First-principles data

compound	space group	case	functional	mean distance to the nearest neighbour [Å]	distance between the film's outermost nuclei [Å]	shortest distance between two atoms [Å]
(100) ZrKF₅ surface	Immm	10.4 Å film	DFT-HSE06	2.067	10.18	1.925